When the exchange reaction PtHCl(CO)2(g) + SiH4(g) → PtH2(CO)2(g) + SiH3Cl(g) is calculated with ωB97X-D3(BJ), the length of the new platinum–hydrogen bond in the first reaction product is 1.60 angstrom, the MBO(Pt–H) for the new bond in the first product is 0.85, the Hirshfeld charge of Pt in the first product is 0.11 e, the length of the new silicon–chlorine bond in the second reaction product is 2.05 angstrom, the MBO(Si–Cl) for the new bond in the second product is 1.13 and the Si Hirshfeld charge (product 2) is 0.34 e.